First-principles data

Q: What does r²SCAN+D3(BJ) give for a sheet of monoclinic Ga₃SeS₂ (Cm, no. 8) (1-layer slab)?
A: The energy of cleavage is 0.28 J/m2.

Q: What does PBEsol+D3(BJ) give for a neutral sulfur monovacancy (V_S) (next to 3 Cd and 1 Hg) in rhombohedral ZnHg₂CdS₄ (R3m, no. 160) (32-atom host supercell, chemical potentials taken from the elemental phases) (remark: doubtful: it includes the strain energy of another functional's geometry)?
A: The defect formation enthalpy ΔHf is 2.85 eV.

Q: What does sX-LDA give for the (100) face of orthorhombic CsPO₂H₂ (Pnma, no. 62) (t_film = 12.7 Å)?
A: The conduction band minimum below the vacuum level is 0.83 eV.

Task: estimate the DFT-HSE06 result for tetragonal ZnCdMg₂Se₄ (I4̄2m, no. 121).
Answer: volume 26.1 Å^3/atom

Task: estimate the r²SCAN+rVV10 result for a neutral magnesium monovacancy (V_Mg) in hexagonal Ni₃Sc₃Mg₂ (P6₃/mcm, no. 193) (simulation box of 32 atoms).
Answer: density of states within about 0.4 eV of the Fermi energy 0.747 states/eV per atom

Q: What does EAM (force field) give for the (110) face of tetragonal CuCo₂Ti₃ (P4/mmm, no. 123) (t_film = 4.2 Å)?
A: The surface energy σ is 1.68 J/m2.

Q: What does DFT-r2SCAN give for Ca7Mg2SN5 (P1) (close pair) (remark: doubtful: the reference from which the result counts may be unsound)?
A: The pair interaction energy E_int (negative values indicate attraction) is 0.702 eV.

Task: estimate the DFT-HSE06 result for orthorhombic ZnZrY (Cmcm, no. 63).
Answer: density of states within about 0.4 eV of the Fermi energy 0.636 states/eV per atom

Q: What does PET-OMat-S (machine-learned potential) give for orthorhombic Al₃Ga₂P₃Sb₂ (Imm2, no. 44) (remark: without LO-TO splitting)?
A: The highest Γ-point phonon frequency is 408 cm-1.

Task: estimate the DFT-HSE06 result for monoclinic Cu₂Pt₃Ti (P2/m, no. 10).
Answer: density of states within about 0.4 eV of the Fermi energy 0.296 states/eV per atom

Q: What does DFT-r2SCAN give for the (100) surface of In2GaAlTe4 (I-42m) (16.6 Å film) (remark: doubtful: the cells may differ in a second way, such as a distortion that only some of them made, so their differences needn't come from the stated change)?
A: The surface energy σ is 0.16 J/m2.

Q: What does r²SCAN+D3(BJ)-ATM give for Mg substituting for In (site 3 of 3) in In3N2P (Cmc21) (1 in 12)?
A: The ΔE_sub is -0.60 eV.

Task: estimate the DFT-HSE06 result for the (100) face of monoclinic Ni₂Pt₄Fe₃ (C2/m, no. 12) (t_film = 15.7 Å).
Answer: density of states within about 0.2 eV of the Fermi energy 0.320 states/eV per atom and spin polarization around the Fermi energy -35.45 %

Q: What does r²SCAN+rVV10 give for a neutral tin-on-rhodium antisite defect (Sn_Rh) (site 1 of 3) in tetragonal Sn₃AgRh₄Sr₂ (P4̄m2, no. 115) (30-atom host supercell, chemical potentials taken from the elemental phases)?
A: The defect formation enthalpy ΔHf is 1.65 eV.

Task: estimate the HISS result for a neutral Ar interstitial in Sc3NiAl5 (P31m) (27-atom cell).
Answer: density of states within about 0.4 eV of the Fermi energy 0.267 states/eV per atom

Q: What does DFT (LDA) give for the (001) face of monoclinic Cu₂AgAu₂Pd₂ (C2/m, no. 12) (t_film = 17.7 Å) (remark: doubtful: it includes the strain energy of another functional's geometry)?
A: The surface energy σ is 1.81 J/m2.

Task: estimate the DFT-r2SCAN result for trigonal MnAgSe₂ (P3̄m1, no. 164).
Answer: lattice parameter a 3.819 angstrom and unit-cell parameter c 6.429 angstrom

Task: estimate the r²SCAN+SOC result for the (101) face of tetragonal In₃Zn₂ (P4/mbm, no. 127) (t_film = 12.6 Å) (remark: doubtful).
Answer: density of states within about 0.2 eV of the Fermi energy 0.407 states/eV per atom

Q: What does DFT-r2SCAN give for orthorhombic ZnCuPd₃ (Cmcm, no. 63)?
A: The density of states within about 0.4 eV of the Fermi energy is 0.471 states/eV per atom.

Q: What does DFT-HSE06 give for tetragonal InZr₄Ge (P4/mcc, no. 124)?
A: The E_form is -0.52 eV/atom.

Q: What does MACE-MPA-0+D3(BJ) (machine-learned potential) give for cubic BiRb₆AsS₈ (P4̄3m, no. 215) (remark: doubtful: the cell and its end members may not have kept one structure)?
A: The enthalpy of mixing ΔH_mix from the I4̄3m end members Rb₃BiS₄ and Rb₃AsS₄ is -4.595 meV per atom.

Task: estimate the DFT-HSE06 result for the (100) face of orthorhombic PtSnO₄ (Cmmm, no. 65) (t_film = 16.3 Å).
Answer: calculated minimum direct band gap 1.139 eV

Q: What does AM05+U give for orthorhombic Ti₂CaO₄ (Cmcm, no. 63)?
A: The density of states within about 0.4 eV of the Fermi energy is 0.367 states/eV per atom.

Task: estimate the DFT-r2SCAN result for a substitutional manganese impurity at the vanadium site (Mn_V) in tetragonal spinel V₂ZnO₄ (sublattice concentration 1/8).
Answer: spin polarization around the Fermi energy -6.71 %, cell spin magnetic moment 2.068 μB and highest spin magnetic moment among all atomic sites 3.464 μB

Task: estimate the DFT-r2SCAN result for monoclinic In₆Pd₆Ca (C2/m, no. 12).
Answer: density of states within about 0.4 eV of the Fermi energy 0.449 states/eV per atom

Q: What does DFT-r2SCAN give for a substitutional cerium impurity at the scandium site (Ce_Sc) in monoclinic wolframite NbScO₄ (sublattice concentration 1/4)?
A: The cell spin magnetic moment is 1 μB and the highest spin magnetic moment among all atomic sites is 0.882 μB.

Task: estimate the DFT-r2SCAN result for the (100) surface of Cs3Rb2I5 (C2/m) (22.9 Å film).
Answer: calculated bandgap 3.54 eV

Task: estimate the r²SCAN+rVV10 result for monoclinic Rh₅Nb₄As₅ (C2, no. 5).
Answer: calculated widest DOS gap near the Fermi level EF 0.990 eV and calculated highest occupied to lowest unoccupied eigenvalue gap 0.990 eV

Task: estimate the DFT-HSE06 result for HfZrTiNi4AsP3 (Pm) (remark: doubtful: it includes the strain energy of another functional's geometry).
Answer: E_form -1.04 eV/atom

Task: estimate the DFT-HSE06 result for a substitutional arsenic impurity at the sulfur site (As_S) (site 4 of 4) in orthorhombic MnY₂S₄ (Cmc2₁, no. 36) (sublattice concentration 1/16) (remark: not the ground state).
Answer: calculated widest DOS gap near the Fermi level EF 0.804 eV, calculated highest occupied to lowest unoccupied eigenvalue gap 0.804 eV, cell spin magnetic moment 19 μB and highest spin magnetic moment among all atomic sites 4.563 μB

Task: estimate the MS1 result for the (10-10) surface of Mg4Pd2Ag3 (P-3m1) (15.6 Å film).
Answer: calculated bandgap 0.00 eV

Q: What does TASK give for a sheet of orthorhombic GaAuTe₂ (Ibam, no. 72) (2L)?
A: The IP is 5.34 eV.